Calculated properties

## trigonal La<sub>2</sub>S<sub>2</sub>Po (P-3m1, #164)
PBEsol results
shear modulus (Hill average): 23.98 GPa
Young's modulus (Hill average): 63.06 GPa
elastic constant C11: 86.20 GPa
elastic constant C12: 51.13 GPa

## monoclinic Ga<sub>2</sub>AlAs<sub>3</sub> (gallium aluminum arsenide) (Cc, #9)
MACE-MPA-0 (machine-learned potential) results
shear modulus (Hill average): 32.87 GPa
Young's modulus (Hill average): 85.60 GPa
Poisson's ratio (Hill average): 0.302
Vickers hardness (empirical estimate): 4.964 GPa
longitudinal speed of sound in a polycrystal: 5.031 km/s
transverse speed of sound in a polycrystal: 2.680 km/s